Simulation summary

Formula & Case & Theory & Remark & Initial-state In 1s core-level shift (CLS) from the mean In binding energy in the defect-free film [eV] & In 1s BE shift (initial state only, same atom, defective minus pristine) [eV] \\
\hline
non-crystalline In-Ga oxide of metal composition In:Ga = 2:1 & In atom (bonded to 6 O; 3.40 Å from the defect) at interstitial H (charge +1; as a hydroxyl; nearest metals In at 2.5 Å, Ga at 2.6 Å, In at 2.6 Å, Ga at 2.8 Å and In at 2.8 Å) & r2SCAN meta-GGA & not checked against measurements; a learned potential made the glass; without the cell's charged background, about 0.2 eV higher per unit of positive charge; with the core hole its sign may differ & -0.03 & 0.06 \\
non-crystalline In-Zn oxide of metal composition In:Zn = 2:1 & In atom (bonded to 5 O; 3.01 Å from the defect) at an O vacancy (charge 0; the missing O was bonded to 3 In; nearest metals In at 1.7 Å, In at 2.3 Å, In at 2.5 Å, In at 3.0 Å and In at 3.2 Å) & r2SCAN meta-GGA & not checked against measurements; a learned potential made the glass; the structure isn't a minimum in HSE06; with the core hole its sign may differ & 0.21 & 0.18 \\
non-crystalline In-Zn oxide of metal composition In:Zn = 5:1 & In atom (neighbours O at 2.08, 2.13, 2.15, 2.18 and 2.21 Å; H at 1.89 Å; nearest metal Zn at 3.13 Å; 1.89 Å from the defect) at an O vacancy with one H 4.1 Å away (charge +1; as H on metal; the missing O was bonded to 4 In; the metals nearest to the vacant site are In at 2.2 Å, In at 2.3 Å, In at 2.5 Å, In at 2.7 Å and Zn at 2.9 Å) & r2SCAN meta-GGA & not checked against measurements; a learned potential made the glass; without the cell's charged background, about 0.2 eV higher per unit of positive charge; with the core hole its sign may differ & -0.15 & -0.02 \\
non-crystalline In-Zn oxide of metal composition In:Zn = 1:2 & In atom (with a share of the trapped electrons; neighbours O at 2.07, 2.12, 2.21 and 2.25 Å; nearest metal Zn at 2.87 Å; 2.32 Å from the defect) at an O vacancy holding one H (charge -1; as H on metal; the missing O was bonded to 3 In and 1 Zn; nearest metals In at 2.2 Å, In at 2.2 Å, Zn at 2.3 Å, In at 2.3 Å and In at 3.1 Å) & r2SCAN meta-GGA & not checked against measurements; a learned potential made the glass; it may ionize in a larger cell; metals trap two of the electrons, and in HSE06 such forms are almost never as stable as charge +1; without the cell's charged background, about 0.2 eV higher per unit of positive charge; with the core hole its sign may differ & 0.13 & 0.35 \\
amorphous 2:3:1 indium-gallium-zinc oxide & In atom (bonded to 5 O; to 6 O without the defect; 3.18 Å from the defect) at interstitial H (charge -1; as H on metal; nearest metals In at 1.8 Å, Ga at 1.9 Å, In at 2.5 Å, Zn at 2.6 Å and In at 3.2 Å) & r2SCAN meta-GGA & not checked against measurements; a learned potential made the glass; usually not the lowest form at this charge; without the cell's charged background, about 0.2 eV higher per unit of positive charge; with the core hole its sign may differ & 0.81 & 0.15 \\
amorphous In-Ga-Zn oxide (In:Ga:Zn = 1:4:1) & In atom (bonded to 5 O; 3.82 Å from the defect) at an O vacancy (charge +2; the missing O was bonded to 3 Ga; nearest metals Ga at 1.7 Å, Ga at 2.3 Å, Ga at 2.3 Å, Ga at 3.4 Å and Ga at 3.6 Å) & r2SCAN meta-GGA & not checked against measurements; a learned potential made the glass; without the cell's charged background, about 0.2 eV higher per unit of positive charge; with the core hole its sign may differ & 0.31 & 0.27 \\